{"compound": "hydroxylated (-111) surface of monoclinic ZrO2 with 4.5 bridging OH groups per nm²", "system": "surface Zr atom (bonded to 7 O; 1.6 Å below the adsorbate-free surface's top heavy atom) beside reacted H2S (split into SH (on Zr) and H (on O)), adsorbed at an areal density of 0.75/nm²", "method": "r²SCAN ΔSCF on r²SCAN+rVV10 geometries", "remark": "its lab check passed, but had no case like this; its calibration, in a metal, may not carry over; other products may be lower; less sure for a transition metal in a compound", "core-level Zr 3d5/2 binding energy (from the vacuum level of the adsorbate-free surface, calibrated to one measured line) [eV]": 185.89}